Calculated properties

optB88-vdW predicts that a neutral oxygen monovacancy (site 3 of 4) in IrO$_{8}$Ti$_{2}$W in Cmm2 (24-atom simulation cell) has a density of electronic states g(E) within roughly 0.4 eV on either side of the Fermi level of 0.152 states/eV per atom. SCAN gives antimony substituting for germanium in Bi$_{2}$Ge$_{2}$MgPt$_{7}$ in Fmmm (1/4 substitution) (remark: doubtful: it includes the strain energy of another functional's geometry) a ΔE$_{sub}$ of -0.04 eV. r²SCAN+rVV10 predicts that Re substituting for Mo in TiTaWMo in F-43m (1 in 8) has a ΔE$_{sub}$ of -0.78 eV. GGA-PBEsol gives AlCoCu$_{2}$(11-20) surface in R3m (thickness t = 5.2 Å) a work function Φ of 4.33 eV. r²SCAN predicts that a neutral Os vacancy in OsSi in Pm-3m (32-atom cell) has a density of electronic states g(E) within roughly 0.4 eV on either side of the Fermi level of 0.223 states/eV per atom. r²SCAN gives the (110) surface of TiNb3 in Fm-3m (9.2 Å film) a density of electronic states g(E) within roughly 0.2 eV on either side of the Fermi level of 1.514 states/eV per atom. r²SCAN gives cubic MgO$_{2}$ a cell volume per atom of 9.4 Å^3/atom. GGA-PBEsol gives Au$_{2}$MnSn$_{6}$ in Immm a density of electronic states g(E) within roughly 0.2 eV on either side of the Fermi level of 0.545 states/eV per atom, a spin polarization around the Fermi energy of -14.13 % and a maximum local spin moment of 2.876 μ_B. r²SCAN+rVV10 predicts that ruthenium substituting for lead in tetragonal O$_{3}$PbTi in P4mm (1/8 substitution) has a net spin magnetization integrated over the cell of 2 μ_B and a maximum local spin moment of 1.442 μ_B. GGA-PBEsol predicts that La6Al2O in Fm-3m has a density of electronic states g(E) within roughly 0.4 eV on either side of the Fermi level of 1.084 states/eV per atom. HSE predicts that the (11-20) surface of BaZn2Sb2 in P-3m1 (9.1 Å film) has a theoretical band gap E$_{g}$ of 1.22 eV. optB88-vdW predicts that CuIn$_{2}$Pd$_{5}$ in Pbam has a density of electronic states g(E) within roughly 0.4 eV on either side of the Fermi level of 0.368 states/eV per atom. r²SCAN predicts that LaPSe(010) surface in Pnma (thickness t = 11.6 Å) has a γ$_{surf}$ of 0.95 J/m^2. SevenNet-0 (machine-learned potential) predicts that Mn$_{4}$Nb$_{5}$W in P4/mmm has a lowest optical phonon frequency at Γ (imaginary shown as negative) of 30.69 1/cm. r²SCAN predicts that a neutral selenium interstitial in Cd$_{3}$S$_{3}$Se$_{2}$TeZn$_{3}$ in Cm (36-atom simulation cell) has a displacement d$_{max}$ of the most displaced host atom of 1.937 Å. vdW-DF2 predicts that the (100) surface of LaRuPdSi2 in I-4m2 (10.3 Å film) (remark: doubtful: it includes the strain energy of another functional's geometry) has a γ$_{surf}$ of 1.21 J/m^2.